gaseous butanol (BuOH), O atom (bonded to H and C), isolated molecule by HSE06 ΔSCF on r²SCAN+rVV10 geometries → vacuum-referenced O 1s core-level binding energy calibrated against one experimental peak 538.64 eV, ΔBE(O 1s) vs. gas-phase H2O (reference O bonded to 2 H) -1.26 eV
α-cristobalite SiO2(101) with 4.9 single silanols per nm², C atom (in C8H12HfNO2; bonded to 3 H and N; one of 2 alike) of the adsorbed product of the step O-Hf(C5H5)(NMe2)2* + HCOOH → O-Hf(C5H5)(NMe2)(O2CH)* + HNMe2 (earlier: HfCp(NMe2)3 binds at O-H and loses NMe2 as HNMe2), coverage 0.61 per nm² by r²SCAN ΔSCF on r²SCAN+rVV10 geometries (remark: its lab check passed, but had no case like this; the product may have lower forms) → C 1s core-electron binding energy (CEBE) from the adsorbate-free substrate's vacuum level on a scale anchored to one measured line 290.89 eV
gaseous InCl3(py), name: trichloro(pyridine)indium by ωB97M-V//ωB97X-D3(BJ) (remark: not checked against measurements) → vertical ionization energy 10.74 eV, adiabatic ionization energy (AIE) 9.70 eV, electron affinity (vertical) 0.79 eV, adiabatic electron affinity (AEA) 1.34 eV, anion vertical electron detachment energy (VEDE) 1.70 eV
Mo(110), with half a layer of O in threefold hollows (2×1), C atom (bonded to O and Co, and to 3 Mo of the surface; one of 2 alike) of intact adsorbed CoCp(CO)2, coverage 0.89 per nm² by PBEsol ΔSCF on r²SCAN+rVV10 geometries (remark: its lab check passed, but had no case like this) → C 1s BE (vs. E_F, one-point calibration to experiment) 285.07 eV
ferroelectric LiTaO3 in R3c, Mo_Li center by r²SCAN with HSE06 band edges (remark: less sure for a partly filled d or f shell; the host's gap is unsure) → charge-state transition level (3+/2+) referenced to the VBM 3.12 eV, charge-state transition level (3+/2+) under the CBM 2.32 eV, charge-state transition level (2+/+) referenced to the VBM 4.21 eV, charge-state transition level (2+/+) under the CBM 1.23 eV, charge-state transition level (+/−) referenced to the VBM 4.41 eV, charge-state transition level (+/−) under the CBM 1.03 eV
one Fe atom on free-standing graphene with a divacancy whose 4 rim atoms are replaced by N and O in turn, where it lands by r²SCAN+rVV10 → atoms-in-molecules (AIM) charge on Fe 1.12 e, nearest-neighbor Fe–N distance 1.88 Å, nearest-neighbor Fe–O distance 1.90 Å
reaction C3F6(g) + e⁻ → CF2CFCF2⁺(g) + F(g) + 2e⁻, parent molecule: hexafluoropropene by B2GP-PLYP-D3(BJ)//ωB97X-D3(BJ) (remark: this method's mean absolute error is over its lab check's limit) → reaction threshold energy from thermochemistry at 0 K 12.73 eV
V_Ga point defect in a suspended GaS monolayer by hybrid DFT (HSE06) (remark: one charge is never the lowest in HSE06 (negative U); such values missed their lab check) → charge-state transition level (+/0) referenced to the VBM 1.05 eV, charge-state transition level (+/0) under the CBM 2.19 eV, position of the +1/0 defect transition level relative to E_vac -5.73 eV, charge-state transition level (0/−) referenced to the VBM 0.92 eV, charge-state transition level (0/−) under the CBM 2.32 eV, position of the 0/-1 defect transition level relative to E_vac -5.86 eV